We ran HSE06-D3(BJ)//r2SCAN+rVV10 with a CCSD(T) cluster correction on the reaction H2(g) + Br* → H* + HBr(g) (exchange with a surface group; the two bonds swap partners) at a surface Si atom on Br-covered Si(111) (1.15 nm² cell) (remark: not checked against measurements; a higher saddle may lie on the way) and found that its barrier height referenced to the adsorbed state is 1.70 eV, its transition state energy with respect to the isolated reactants is 2.51 eV, its reverse activation energy from the adsorbed products is 2.03 eV and its ΔE‡_overall, largest rise from any state to a subsequent one, desorption step included is 2.51 eV.